Computed values

Within r²SCAN, Y2Ni4IrGa3 (space group P-4m2) is found to have a total ms (with SOC) of 0.41 μB per formula unit.
Within r2SCAN+rVV10, La4SiBi2 (space group I-42d) is found to have a total ms (with SOC) of 1.51 μB per formula unit.